Computed values

Task: estimate the HISS result for a dangling bond on an In atom bonded to two As and one O, close to the interface of In-terminated InAs(001) with HfO2 (0.2 Å beneath interface 1 in InAs, upper cation-terminated (001) InAs–HfO2 interface) (remark: one site in one model; one charge is only metastable; the same calculation in HSE06 failed its lab check on Si and SiC).
Answer: transition level above valence band of InAs (+1/0) 1.19 eV, transition level above valence band of InAs (+1/-1) 1.21 eV and transition level above valence band of InAs (0/-1) 1.23 eV

Q: What does HSE give for In on As's site near the interface of Al2O3 on In-terminated InAs(001) (5.1 Å into the InAs from interface 1, the upper cation-terminated (001) face of InAs against Al2O3, at a site bonded to 4 In) (remark: one site in one model; one charge is only metastable; this method missed its lab check)?
A: The transition level above valence band of InAs (-1/-2) is 0.90 eV, the transition level below conduction band of InAs (-1/-2) is -0.65 eV, the transition level above valence band of amorphous Al2O3 (-1/-2) is 3.25 eV and the transition level below conduction band of amorphous Al2O3 (-1/-2) is 2.18 eV.